Compound	Symmetry	System	Theory	Remark	Result
a-InGaZnO4	-	O atom (neighbours Ga at 1.88 Å (which has 4 O), In at 2.06 Å (5 O), In at 2.10 Å (5 O); 2.52 Å from the defect) at an O vacancy holding one H (charge -1; as H on metal; the missing O was bonded to 1 In, 1 Ga and 1 Zn; nearest metals In at 1.9 Å, Ga at 2.1 Å, Zn at 2.1 Å, Ga at 2.8 Å and Ga at 3.2 Å)	DFT (r2SCAN)	not checked against measurements; a learned potential made the glass; it may ionize in a larger cell; metals trap two of the electrons, and in HSE06 such forms are almost never as stable as charge +1; without the cell's charged background, about 0.2 eV higher per unit of positive charge; with the core hole its sign may differ	initial-state O 1s core-level shift (CLS) from the mean O binding energy in the defect-free film 0.03 eV; initial-state ΔBE(O 1s) vs. the same atom without the defect -0.59 eV
TS for inward diffusion of O at Rh(100)	-	the most weakly bound atom of an adsorbed layer of 10.4 O atoms/nm² (6 per cell), with the others left on the surface, between its most stable site on the surface and that up to 2.15 Å deep	rev-vdW-DF2	the layer reconstructs the surface, and other reconstructions may be lower	z(O) − z(top atoms of clean surface) 0.27 Å; nearest-neighbor O–Rh distance 1.90 Å; shortest distance from this oxygen atom to another oxygen atom of the layer 2.52 Å; atoms-in-molecules (AIM) charge of oxygen -0.85 e
gas-phase dissociative ionization e⁻ + PCl2(SMe) → PCl2 + SMe⁺ + 2 e⁻	-	-	ωB97M-V//ωB97X-D3(BJ)	not checked against measurements	E_th (thermochemical, 0 K) 11.87 eV
Si(111) with one H on each top Si atom	-	etch step (*Si)3SiH + Cl2(g) → (*Si)3SiCl + HCl(g) (Cl2 replacing H), 1.15 nm² cell	HSE06-D3(BJ)//r²SCAN+rVV10 with a ωB97M-V cluster correction	not checked against measurements	ΔE_ads before reaction (negative if bound) -0.15 eV; ΔE_rxn (separated reactants → separated products) -2.82 eV; final-state energy before desorption, relative to the separated reactants -2.94 eV; E_des(product) 0.12 eV
an O vacancy near the interface of SiO2 on Si3N4	-	2.7 Å into the amorphous SiO2 from interface 1, at a site bonded to 2 Si	hybrid DFT (HSE06)	one site in one model; this method missed its lab check; includes rebonding	charge transition level above the a-Si3N4 VBM for -1 → 0, at the fixed geometry of the initial charge state 2.14 eV; reorganisation energy released in charge state 0 after vertical charge transition from -1 1.62 eV; mass-weighted distortion ΔQ (0/-1) 8.8 amu^½ Å
wurtzite-type AlN with Sc substituting 16.7% of the cations in c-axis-oriented columns	-	stress-free, Al40Sc8N48 cell	r²SCAN+rVV10	-	effective coordination number of Al 4.0; mean bond length of aluminum atoms 1.895 Å; effective coordination number of Sc 4.0; mean bond length of scandium atoms 2.079 Å; effective coordination number of N 3.9; mean bond length of nitrogen atoms 1.913 Å
gas-phase dissociative ionization e⁻ + MoEtCl3 → MoCl3 + C2H5⁺ + 2 e⁻	-	-	ωB97M-V//ωB97X-D3(BJ)	not checked against measurements	E_th (thermochemical, 0 K) 10.12 eV
SiF2N(CH3)2_ads → SiFN(CH3)2_ads + F_ads step on the Ru/Si-terminated surface of CsCl-type RuSi(110)	-	-	RPBE//rev-vdW-DF2	not checked against measurements	reaction energy with each species adsorbed separately 0.62 eV
SiH2F2 adsorbed on Si-terminated ZrSi2(021) (axes c < a < b)	-	-	rev-vdW-DF2	this method missed its lab check on binding energies	harmonic-oscillator adsorption free energy at 10 Pa, 200 °C 0.83 eV; harmonic-oscillator adsorption free energy at 10 Pa, 300 °C 1.06 eV; harmonic-oscillator adsorption free energy at 10 Pa, 400 °C 1.28 eV
gaseous TiCl3(NCO)⁻	-	doublet, anion of: trichloro(isocyanato)titanium	ωB97X-D3(BJ)	-	ZPE 0.451 eV; lowest normal-mode frequency (harmonic) 18 1/cm; max. harmonic vib. freq. 2321 1/cm
α-Al2O3	R-3c	W on Al's site, charge +3	hybrid DFT (HSE06)	-	separation between the tungsten atom and each of its 3 nearest oxygen atoms 1.83 Å; W–O stretching force constant for the 3 nearest O neighbors 23.3 eV/Å²; W–O distance (4th to 6th nearest O atoms) 1.97 Å; bond-stretching force constant k between W and its 4th through 6th closest O atoms 9.2 eV/Å²
SiHFBr2 → SiFBr2 + H (gas phase)	-	-	r²SCAN-D4//ωB97X-D3(BJ)	not checked against measurements	BDE(0 K) 3.67 eV